First-principles data

PH3 on clean Re(0001), coverage 0.95 per nm², intact by r²SCAN+rVV10 (remark: at best metastable, as a reacted form is lower in r2SCAN+rVV10) => minimum P-Re distance between adsorbate P and surface Re 2.39 Å, largest change in P-H bond length on adsorption -0.004 Å